DFT results

Ba4Ta2O9 (space group P63/m), (10-14) surface; r²SCAN; surface energy 0.7 J/m2
Mn2FeSn3 (space group Cmmm), (110) surface; r²SCAN; surface energy 1.1 J/m2
Ge₂₆SiTe₂₇ (space group Fm3̄m), nonmagnetic calculation; HSEsol; volume 26 Å³/atom
NiMg₅Nd(100) surface (space group Cmcm), nonmagnetic calculation; GGA-PBEsol; surface energy 1.0 J/m2
GaPd₂La (space group Pnma); r²SCAN; shear modulus 30 GPa; Young's modulus 83 GPa
Re₂N(0001) surface (space group P6₃/mmc); GGA-PBEsol; work function 5.8 eV
Ni₂ScGe(111) surface (space group Fm3̄m), nonmagnetic calculation; r²SCAN; surface energy 1.5 J/m2
β-NbBiO₄, interstitial Zn atom (Znᵢ); r2SCAN, against HSE06's band edges; defect's donor level, below the conduction-band bottom 0.76 eV; defect's deepest level, from the nearer band edge 0.76 eV
AlOs₃V₂ (space group P3̄m1), neutral Al vacancy defect (Va_{Al}); r²SCAN; change of the net moment by a vacancy -3.58 μB
Cu₃Ag₃P₂S₈ (space group P1), interstitial Mg atom (Mgᵢ); the study of a defect in HSE06 (with r2SCAN's lattice and size correction); defect's donor level by HSE06, below the conduction-band bottom 1.22 eV; defect's deepest level by HSE06, from the nearer band edge 1.21 eV
V₃Ta₂C₄(101) surface (space group C2/m); r²SCAN; work function 4.2 eV
Zr2VAl3 (space group R-3m), (21-31) surface; r²SCAN; surface energy 2.0 J/m2